HSE run on O7 Tl2 W2 (P2_1/c) finished: calculated E_g = 2.94 eV
r²SCAN run on cubic PbZrO3 finished: formation energy = -2.65 eV atom⁻¹
r2SCAN+rVV10 run on Fe1 S5 Y2 (P1) finished: maximum magnetic moment on an individual atom = 3.41 μ_B, J_s = 0.00 T, Fermi-level spin polarization magnitude = 17 %, energy of the lowest non-ferromagnetic order relative to the ferromagnetic state = -165 meV per magnetic atom
r²SCAN run on Ag3 O2 Zn1 (P2_1/m) finished: net magnetic moment μ = 0.00 Bohr magnetons per atom
r2SCAN+rVV10 run on CuRuO5 (P21212) finished: theoretical density = 5.29 g/cm^3, formation energy ΔE_cp relative to the most competing phases = 53 meV atom⁻¹, atomisation energy per atom = 4.33 eV atom⁻¹, N(E_F) = 0.25 per eV per atom
r2SCAN+rVV10 run on Ag1 Cu3 O2 P1 (Amm2) finished: theoretical density = 6.84 g/cm^3, formation energy ΔE_cp relative to the most competing phases = 308 meV atom⁻¹, atomisation energy per atom = 4.11 eV atom⁻¹, N(E_F) = 0.22 per eV per atom
HSE run on Ge1 Hf2 N4 (Pmma) finished: net magnetic moment μ = 0.00 Bohr magnetons per atom
r²SCAN run on Cr1 N4 Zn3 (P-43m) finished: theoretical density = 5.62 g/cm^3, atomisation energy per atom = 3.60 eV atom⁻¹
r2SCAN+DMFT at 600 K with a fixed double counting, paramagnetic run on MnFe5 (F-43m), double counting: fixed, bands: r2scan, kelvin: 600 finished: calculated paramagnetic-phase band gap from dynamical mean-field theory = 0.0 eV, largest screened local moment along one axis from paramagnetic DMFT = 3.26 μ_B, maximum root-mean-square z component of the instantaneous local moment in DMFT = 3.51 μ_B
the RPA on formation and cohesion (on r2SCAN's orbitals) run on Al1 C2 Na1 O6 (R-3) finished: random-phase-approximation (RPA) formation energy = -2.11 eV atom⁻¹, E_coh (RPA) = 5.43 eV atom⁻¹
r2SCAN+rVV10 run on Gd2 O4 Sn1 (Immm) finished: formation energy = -2.96 eV atom⁻¹
r²SCAN run on O6 Pb2 Re1 Ti1 (C2/m) finished: G = 64 GPa, modulus of elasticity in tension = 174 GPa
r²SCAN run on V2O (C2/m) finished: net magnetic moment μ = 0.00 Bohr magnetons per atom
r²SCAN run on Cr2 Nb13 O15 (C2/m) finished: formation energy = -2.15 eV atom⁻¹
a test of r2SCAN's magnetic order (no splitting calculated) run on Bi1 Gd1 O3 (R-3) (remark: not an altermagnet) finished: HSE06-calculated average altermagnetic (AM) splitting of opposite-spin bands = 0.000 eV
r²SCAN run on Mn1 Te2 (Pnnm) finished: maximum magnetic moment on an individual atom = 4.35 μ_B, J_s = 0.00 T, Fermi-level spin polarization magnitude = 0.00 %, energy of the lowest non-ferromagnetic order relative to the ferromagnetic state = -105 meV per magnetic atom; vs measured: Mn1 Te2 (pyrite, Pa-3): ordered moment 5 μB (for Mn)
r2SCAN+rVV10 run on La1 Mn1 Sb1 Te1 (Pmmn) finished: maximum magnetic moment on an individual atom = 4.16 μ_B, J_s = 0.00 T, energy of the lowest non-ferromagnetic order relative to the ferromagnetic state = -283.4 meV per magnetic atom
r²SCAN run on Pd8 Si1 (411) surface (I4/mmm) finished: surface energy per unit area = 1.48 J/m2
r2SCAN+U run on Ni6 O8 Si1 (Fm-3m) finished: mean atomic volume = 9.5 Å3/atom
HSE run on F15 N1 O22 S5 Zr6 (P1) finished: calculated E_g = 3.42 eV
r2SCAN+U run on Al2 O4 V1 (P2_1/m) finished: G = 113 GPa, modulus of elasticity in tension = 289 GPa
r²SCAN run on HfMo3O6 (C2) finished: net magnetic moment μ = 0.00 Bohr magnetons per atom
r²SCAN run on Ag1 Li2 O2 (Immm) finished: theoretical density = 4.61 g/cm^3, formation energy ΔE_cp relative to the most competing phases = 55 meV atom⁻¹, atomisation energy per atom = 3.62 eV atom⁻¹
GGA-PBEsol run on B2 Fe2 Y1 (116) surface (I4/mmm) finished: surface energy per unit area = 2.38 J/m2
r2SCAN+U run on NaV4O8 (P41) finished: formation energy = -2.44 eV atom⁻¹
r²SCAN run on Si3 W7 (P4/nmm) finished: mean atomic volume = 14.8 Å3/atom
r2SCAN+rVV10 run on Mg2 Sc2 Te5 (P-3m1) finished: formation energy = -1.05 eV atom⁻¹
r²SCAN run on TaAs3 (C2/m) finished: net magnetic moment μ = 0.00 Bohr magnetons per atom
r²SCAN run on Co1 Cu1 Mg1 (Imma) finished: mean atomic volume = 13.8 Å3/atom
r2SCAN+rVV10 run on Cr2 Se5 Sn1 (P-6m2) finished: formation energy = -0.55 eV atom⁻¹
r2SCAN+rVV10 run on Ta3SiBi2 (Cmce) finished: theoretical density = 12.44 g/cm^3, formation energy ΔE_cp relative to the most competing phases = 187 meV atom⁻¹, atomisation energy per atom = 5.96 eV atom⁻¹, N(E_F) = 0.45 per eV per atom
r²SCAN run on K6 O1 Se2 (Cmce) finished: net magnetic moment μ = 0.00 Bohr magnetons per atom